{"formula": "Ge6STe5", "sg": "P1", "case": "+1.5% biaxial strain in the (001) plane", "xc": "GGA-PBEsol", "lattice constant a [Å]": 4.255, "lattice constant b [Å]": 7.240, "lattice constant c [Å]": 10.73, "density [g/cm³]": 5.997, "mean distance to the nearest neighbour [Å]": 2.707, "shortest distance from Ge to its first shell of neighbours [Å]": 2.502}
{"formula": "Cd2CrO4", "sg": "I4/mmm", "case": "under 15 GPa pressure", "xc": "GGA-PBE", "lattice constant a [Å]": 3.593, "lattice constant c [Å]": 11.92, "density [g/cm³]": 7.351, "mean distance to the nearest neighbour [Å]": 1.952, "shortest distance from Cr to its first shell of neighbours [Å]": 1.797, "longest distance from Cr to its first shell of neighbours [Å]": 1.967}